We ran r2SCAN on HSE06 geometries on a B–Na defect pair (B$_{Mg}$–Na$_{Mg}$) in rock-salt MgO (charge -1, spin 1/2, about Cs symmetry, nucleus: Mg with 6 O at 2.05 to 2.13 Å and 1 B at 2.53 Å, 2.53 Å from the atom with the most spin, mean of 2 alike) (remark: the isotropic part lacks core polarization) and found that its isotropic ²⁵Mg hyperfine coupling a is -4.47 MHz and its axial ²⁵Mg hyperfine coupling b (A∥ = a + 2b) is -0.12 MHz.